Within DFT-PBE, MnCoB2 [I-4m2] is found to have a mass per unit volume of 6.996 g cm⁻³, a ⟨d<sub>NN</sub>⟩ of 1.962 Å, a length of lattice vector a of 2.949 Å, a cell parameter along the c axis of 14.79 Å and an average distance from the Mn site to its 7 nearest neighbors of 2.177 Å.

Within rev-vdW-DF2, PbHgSSe [P6<sub>3</sub>mc, #186] is found to have a mass per unit volume of 7.444 g cm⁻³, a ⟨d<sub>NN</sub>⟩ of 2.697 Å, a length of lattice vector a of 4.150 Å, a cell parameter along the c axis of 15.52 Å and an average distance from the Hg site to its 4 nearest neighbors of 2.632 Å.